Computed values

formula	space group	system	method	remark	result
monoclinic HfO2(001) between TaN(001) electrodes	-	N atom (bonded to 1 Hf at 2.15 Å and 4 Ta at 2.26 to 2.32 Å; 2.7 Å from the defect's centre; 1.0 Å outside the electrode's outer plane) at interstitial H (1.8 Å into the monoclinic HfO2(001) from the electrode's outer plane) in a stack	r²SCAN	one small model of the interface; the stack has a lower, rebuilt form	Bader charge on N in the ground state -1.65 e
luzonite-type Ga3AlAs4	-	substitutional S impurity at the As site, alloy with an ordered atomic arrangement	r2SCAN with HSE06 band edges	this method missed its lab check	most positive thermodynamically stable charge state 1 e; lowest stable charge state 0.00 e
O interstitial near the Si(001) interface with Si2N2O	-	0.3 Å on the Si side of interface 2, coordinated by 2 Si at charge 0 and by 2 Si at charge -2	HSE06	one site in one model	net spin polarization N↑ − N↓ in charge state 0 0.00 Bohr magnetons; length of the shortest bond formed by the O atom, with Si, charge state 0 1.584 Å; IAO atomic charge of O for the defect in charge state 0 -0.90 e
GaN	-	substitutional Ag impurity at the Ga site, charge -2, atom: Ga with 4 N at 1.86 to 1.97 Å, 3.2 Å from the defect	r2SCAN ΔSCF	such values missed their lab check, which had only other elements	Ga 2p core-level shift relative to the perfect crystal -0.97 eV; Ga 2p initial-state CLS vs. defect-free bulk -0.95 eV; final-state contribution to the Ga 2p core-level shift relative to the perfect crystal -0.02 eV
gaseous Ni(C12H15N2Si)2 (C12H15N2Si has SMILES C[Si](C)(C)[N-]c1cccc2cccnc12)	-	from the crystal with space group C2/c, 4 formula units per primitive cell	r2SCAN on an unrelaxed geometry taken from a crystal	-	relative energy of the S = 0 state with respect to the S = 1 state 110 kJ/mol
α-cristobalite SiO2(101) with 4.9 single silanols per nm²	-	reaction O-Sn(NMe2)3* + H2S → O-Sn(NMe2)2(SH)* + HNMe2 (co-reactant's ligand exchange; following O-H* + Sn(NMe2)4 → O-Sn(NMe2)3* + HNMe2; the grafted Sn is bonded to one O of the surface), 1.63 nm² cell	r2SCAN+rVV10	this method missed its lab check on barriers	activation energy (from an intermediate) 0.24 eV; ETS relative to the separated reactants -0.43 eV; backward activation energy from the adsorbed product complex 0.42 eV; effective activation barrier E_eff (maximum height of any state above any preceding state, desorption included) 0.24 eV
gas-phase reaction CoCp(CO) + Si(OOH)(OSiH3)3 → CoH(OOSi(OSiH3)3)Cp(CO)	-	second reactant: a molecular model of a hydroperoxide; surface modeled: silica	PBE0-D3(BJ)//ωB97X-D3(BJ)	not checked against measurements	enthalpy change from reactants to products at 298 K 2.6 kJ/mol
TiSi	Pnma	Hf on Ti's site, rich limits set by the pure elements or spontaneous vacancies, ignoring other compounds	RPBE on r2SCAN geometries	not checked against measurements	solution energy of Hf under Ti-rich conditions, relative to bulk Hf 0.09 eV; solution energy of Hf under Si-rich conditions, relative to bulk Hf -1.39 eV
c-BN	-	W at an interstitial site, neutral point defects, number density 1·10²⁰ cm⁻³	PBEsol (partly with r2SCAN force constants) + T-matrix and Boltzmann transport	the same calculation in r2SCAN missed its lab check; from a small supercell, whose images affect the defect strongly	lattice contribution to thermal conductivity at 300 K including boundary scattering with Lb = 20 nm 43.0 W/m·K; lattice contribution to thermal conductivity at 300 K including boundary scattering with Lb = 100 nm 76.0 W/m·K; lattice contribution to thermal conductivity at 300 K including boundary scattering with Lb = 1000 nm 100 W/m·K
hydroxylated α-Al2O3 (0001) facet with bridge-bonded OH at a surface concentration of 15.3/nm²	-	I atom (bonded to In; accepting 2 H bonds from O; one of 3 alike) of intact adsorbed InI3, coverage = 0.73/nm2	PBEsol ΔSCF on r2SCAN+rVV10 geometries	its lab check passed, but had no case like this	I 3d5/2 binding energy (referenced to the vacuum level of the adsorbate-free surface, calibrated to one measured line) 623.34 eV
tetragonal Nb4N3	I4/mmm	one O atom captured by the N monovacancy, energetically most favorable N site, O adjacent to 6 Nb	r²SCAN	-	Bader charge on O -1.44 e; Bader atomic volume of oxygen 9.8 Å3
aqueous oxidation of the Si-Si bond of SiH(OH)-SiH2 in the ring SiH(OH)(SiH2)3 (a cluster model of amorphous silicon) by H2O2	-	3 additional explicit water molecules, 1 M etchant, stepwise oxidation	PBE0-D3(BJ)/SMD//B3LYP-D4	this method missed its lab check; the change with temperature is unreliable	log10 of the Eyring rate constant per bond (s⁻¹) at 80 °C and 1 M etchant 1.4
interstitial H in amorphous In-Hf-Zn-O with an In:Hf:Zn atomic ratio of 3:1:2	-	independent structural model 5 with 145 atoms	HSE06 (relaxed in HSE06)	a learned potential made the glass; not checked against measurements; the RPA puts such levels lower in energy	conduction band minimum minus the (+1/-1) transition level from the lowest formation energy over sites in each charge state (only the hydride included for -1) -0.59 eV; depth of the thermodynamic transition level ε(+1/-1) below the CBM, using the most stable site for each charge -0.16 eV
In-Ga-Zn oxide (amorphous, 2:1:3 metal atomic ratio)	-	In atom (with a share of the trapped electrons; neighbours O at 2.07 and 2.07 Å; nearest metal Zn at 2.67 Å; 3.11 Å from the defect) at interstitial H (charge -1; as a hydroxyl; nearest metals Ga at 2.3 Å, In at 2.7 Å, Zn at 2.7 Å, In at 2.9 Å and In at 3.0 Å)	HSE06 on r2SCAN geometries	such values missed their lab check, which had only other elements; a learned potential made the glass; the structure isn't a minimum in HSE06; it may ionize in a larger cell; metals trap two of the electrons, and in HSE06 such forms are almost never as stable as charge +1	C_Q (e²qQ/h) of ¹¹⁵In 564 MHz; asymmetry parameter η of the electric field gradient tensor 0.57
NbN	P-6m2	Ni migration by the vacancy mechanism, on Nb's site, paired with a vacancy of Nb	r²SCAN	-	net Bader charge of the Ni atom in the transition state 0.60 e; Ni magnetic moment at the saddle point 0.9 Bohr magnetons; saddle-point relaxation volume -4.3 Å3; closest Ni-N contact in the saddle-point configuration 2.16 Å; closest Ni-Nb contact in the saddle-point configuration 2.65 Å
RuTi	Pm-3m	Os migration by the vacancy mechanism, on Ru's site, paired with a vacancy of Ru	r²SCAN	-	net Bader charge of the Os atom in the transition state -1.40 e; Os magnetic moment at the saddle point 0 Bohr magnetons; saddle-point relaxation volume 2.5 Å3; closest Os-Ti contact in the saddle-point configuration 2.37 Å
GaH2(CH3) + H2 → GaH3 + CH4 (gas-phase protonolysis)	-	-	PBE0-D3(BJ)//ωB97X-D3(BJ)	-	enthalpy change from reactants to products at 298 K -25.3 kJ/mol
amorphous In-Zn oxide (In:Zn = 1:1)	-	H atom (neighbours Zn at 1.62 Å (which has 3 O), Zn at 1.85 Å (4 O); nearest O at 2.73 and 2.84 Å) at an O vacancy holding one H (charge -1; as H on metal; the missing O was bonded to 1 In and 2 Zn; nearest metals Zn at 1.7 Å, Zn at 1.9 Å, In at 2.1 Å, Zn at 3.3 Å and Zn at 3.5 Å)	HSE06 on r2SCAN geometries	such values missed their lab check, which had only other elements; a learned potential made the glass; it may ionize in a larger cell; metals trap two of the electrons, and in HSE06 such forms are almost never as stable as charge +1	C_Q(²H) 0.064 MHz; asymmetry parameter η of the electric field gradient tensor 0.19
a C dangling bond (backed by three Si) near the interface of SiO2 on the polar faces of 4H-SiC	-	0.8 Å into the 4H-SiC from interface 2, the C face, (000-1), of 4H-SiC against SiO2, total charge 0, reaction: C• + HCl → C-Cl + H	LC-ωPBE	one path at one site in one model; not checked against measurements	energy of the separated products relative to the separated reactants 2.83 eV
Mo3Si	Pm-3n	interstitial Br, under 1 bar of Br2, if no compound forms	r²SCAN	not checked against measurements; the small cell strains the interstitial, raising its energy	common logarithm of the equilibrium Br-to-host atom ratio in solid solution at 100 °C -141.5; common logarithm of the equilibrium Br-to-host atom ratio in solid solution at 400 °C -80.6; common logarithm of the equilibrium Br-to-host atom ratio in solid solution at 800 °C -52.4
Cl diffusion along the coincidence interface of Mo(110) with bcc Ta(110)	-	CSL-type match of 9:8 surface cells, in-plane rotation 19.5°, Ta strain 1.1% and 1.1%	PBEsol	the same calculation in r2SCAN missed its lab check; an idealized interface; metastable, as the host can rebuild around the defect; the defect probably lies lower away from the interface; an atom of the conductor has entered the other material	activation enthalpy of diffusion in the [-111] direction, including any defect formation enthalpy 3.78 eV; activation enthalpy of diffusion in the [1-12] direction, including any defect formation enthalpy 3.78 eV; activation energy in the easiest direction minus the bulk value 0.62 eV; activation enthalpy of s·δ·Dgb relative to volume diffusion, lowest-energy direction -1.03 eV
rhombohedral BaTiO3	R3m	Pt on Ba's site, in the growth that favours it most, with chemical potentials relative to the elements of 0 eV for Pt and -5.79 eV for Ba	r2SCAN with HSE06 band edges	an unsure finite-size correction; not checked against measurements	E_form at the VBM (q = +6) -3.76 eV
amorphous Ga2O3 (a-Ga2O3)	-	O atom (bonded to 3 Ga at 1.89 to 1.92 Å) (the higher in coupling of 2 such), quenched sample no. 8, free of defects	LAK on r2SCAN geometries	such values missed their lab check; a learned potential made the glass	¹⁷O NMR quadrupolar coupling parameter C_Q 5.76 MHz
Pca2_1 Hf0.5Zr0.5O2(111) ferroelectric capacitor with Rh(111) electrodes under short-circuit boundary conditions	-	6 cation planes thick, ordered alloy, fcc Rh strained to fit the film, abrupt single-domain model, polarization counted from cubic fluorite, with 1/2 O removed and 1/2 F added for each outermost cation at its top interface, polarized toward the top interface	r2SCAN+rVV10	not checked against measurements; includes any change in the interface's reconstruction	energy change from the stoichiometric interface (relative to O2 and F2 at 0 K, uncorrected) -0.39 eV per O replaced
boundary diffusion of Si in hcp Ru along the (10-12)[1-210] symmetric tilt boundary	-	-	RPBE	the same calculation in r2SCAN missed its lab check	segregation energy referenced to the solute's lowest-energy site in bulk Ru (negative values favor segregation) -1.00 eV
monoclinic HfO2	P21/c	substitutional Ir impurity at the Hf site, charge +2, spin 3/2, about C1 symmetry, nucleus: Ir with 6 O at 1.86 to 2.01 Å, part of the defect and with the most spin	DD-PBE0 on HSE06 geometries	transition-metal guests' couplings missed their lab check; the ground state is unsure; much of the isotropic part may be the PAW potential's error; the PAW potential made test molecules' isotropic parts too large; the orbital term is left out, and may be large; the isotropic part lacks core polarization	¹⁹³Ir isotropic hyperfine coupling constant A_iso -72.6 MHz
amorphous In2O3 (a-In2O3)	-	In atom (with a share of the trapped electrons; neighbours O at 2.16, 2.19, 2.24, 2.28 and 2.30 Å; nearest metal In at 3.06 Å; 2.09 Å from the defect) at an O vacancy with one H 2.8 Å away (charge -1; as H on metal; the missing O was bonded to 4 In; the metals nearest to the vacant site are In at 1.8 Å, In at 2.1 Å, In at 2.1 Å, In at 2.6 Å and In at 3.7 Å)	r2SCAN ΔSCF	not checked against measurements; a learned potential made the glass; it may ionize in a larger cell; metals trap two of the electrons, and in HSE06 such forms are almost never as stable as charge +1; without the cell's charged background, about 0.2 eV higher per unit of positive charge	In 3d chemical shift in binding energy, referenced to the average of all In sites in the defect-free film 0.10 eV
cubic NiAl	Pm-3m	Ir diffusing by the vacancy mechanism, initial configuration Ir on Al site plus V(Al), ground-state pair has Ir shifted to the Ni site	optB86b-vdW on r2SCAN geometries	not checked against measurements; a lower, disordered structure isn't counted; an upper bound; activation energies built on it missed their lab check	migration barrier in all three dimensions 2.07 eV; highest saddle-point energy for solute jumps, relative to the most stable solute–vacancy pair 1.18 eV
In-Ga-Zn oxide (amorphous, 3:1:1 metal atomic ratio)	-	In atom (bonded to 5 O; 3.85 Å from the defect) at an O vacancy with one H 2.7 Å away (charge -1; as H on metal; the missing O was bonded to 2 In and 1 Ga; the metals nearest to the vacant site are In at 1.5 Å, Ga at 1.7 Å, In at 2.9 Å, Zn at 3.2 Å and In at 3.3 Å)	r²SCAN	such values missed their lab check, which had only other elements; a learned potential made the glass; metals trap two of the electrons, and in HSE06 such forms are almost never as stable as charge +1; includes a lasting rearrangement of the glass	C_Q (e²qQ/h) of ¹¹⁵In 319 MHz; asymmetry parameter η of the electric field gradient tensor 0.48
gaseous NbF5(NCMe)	-	name: (acetonitrile)pentafluoroniobium	ωB97X-D3(BJ)	-	ZPVE 1.606 eV
bare Rh(111)	-	ordered monolayer of the thiol C11H24OS (R-SH → RS* + ½ H2, R = 11-hydroxyundecyl), 5.36 molecules per nm², 1 per cell	optB88-vdW on rev-vdW-DF2 geometries	not checked against measurements; noisy by about 0.05 eV	substrate work function before coating 5.47 eV
Ni72Al18N10 (amorphous)	-	melt-quench structure, spins initialised parallel, frozen ions	r2SCAN + Kubo-Greenwood on PBEsol geometries	the same calculation in PBEsol missed its lab check on glasses; this functional tends to overestimate metals' moments; a learned potential made the glass	residual resistivity of the spin channel parallel to the starting moments 260 μΩ-cm; spin-down residual resistivity, down being antiparallel to the initial moments 260 μΩ-cm